Crystal, System, Functional, Remark, Result
the reaction Rh(acac)(CO)2* → Rh(CH3C(O)CHC(CH2)O)(CO)2* + H* on Rh(111) precovered with 15.9 Zn per nm², "1.57 nm² cell, acac: acetylacetonate", harmonic transition-state theory on rev-vdW-DF2, "this method missed its lab check on clean surfaces' barriers; may be too fast, as any rise to the separated fragments isn't counted", log10 k_fwd (s⁻¹) at 200 °C -1.1; log10 k_fwd (s⁻¹) at 300 °C 1.2; log10 k_fwd (s⁻¹) at 400 °C 2.7; log10 of the reactive sticking probability at 300 °C -9.2
elementary step HCOOH* → COOH* + H* on CO-covered Mo(110) with 7.1 preadsorbed CO per nm², cell cross-section 1.12 nm^2, harmonic transition-state theory on rev-vdW-DF2, "this method missed its lab check on clean surfaces' barriers; the barrier may be too high, as the path starts above the reactants' lowest state", "log10 k_fwd (s⁻¹) at 200 °C 9.6; log10 k_fwd (s⁻¹) at 300 °C 10.3; log10 k_fwd (s⁻¹) at 400 °C 10.7; log₁₀(k_−1/s⁻¹), reverse step, per site with θ = 1 for each reacting adsorbate, T = 300 °C 5.4"
reaction Ir(C2H4)2(Cp)* → Ir(C2H4)(Cp)* + C2H4* on Ir(211) precovered with 4.4 CO per nm², cell cross-section 1.82 nm^2, harmonic transition-state theory on rev-vdW-DF2, "this method missed its lab check on clean surfaces' barriers; an adsorbate's ring lies on the surface, and has nearly left its metal; the barrier may be far too high, as the path may not begin at the reactant's lowest pose", "log10 k_fwd (s⁻¹) at 200 °C 2.0; log10 k_fwd (s⁻¹) at 300 °C 3.7; log10 k_fwd (s⁻¹) at 400 °C 4.9; log₁₀(k_−1/s⁻¹), reverse step, per site with θ = 1 for each reacting adsorbate, T = 300 °C -4.9"
reaction Ru(dmpd)2* + H* → Ru(dmpd)* + Hdmpd* on Ru(0001) precovered with 5.0 H per nm², "1.59 nm² cell, Hdmpd: 2,4-dimethyl-1,3-pentadiene, dmpd: 2,4-dimethylpentadienyl", harmonic transition-state theory on r2SCAN+rVV10//rev-vdW-DF2, "the same calculation in rev-vdW-DF2 missed its lab check on clean surfaces' barriers; the search may have missed a lower arrangement of the layer; only an estimate, as no saddle converged; may be too fast, as any rise to the separated fragments isn't counted", "log10(kf/s⁻¹) at 400 °C, per site at unit coverages 7.4"